formula; method; result
the gas-phase protolysis Nb(CH3)3Cl2 + HCl → Nb(CH3)2Cl3 + CH4; ωB97X-D3(BJ); "internuclear separation of the reacting Nb–C bond in the first reactant 2.13 Å; Mayer's bond order for the reacting niobium-carbon bond in the first-listed reactant 1.13; Hirshfeld partial charge on the Nb atom of the first reactant 0.79 e; length of the reacting H–Cl bond in the second reactant 1.28 Å; Mayer bond index for the H-Cl bond that reacts in the second reactant 0.99"
gaseous NbMeCl4; PBE0-D3(BJ); "Nb-C bond length (central atom to ligand) 2.145 Å; shortest Nb-Cl distance, centre to ligand 2.264 Å; max. Nb-Cl bond length (central atom to ligand) 2.312 Å; IAO atomic charge at the Nb center 1.32 e; QTAIM charge on the central Nb 2.35 e"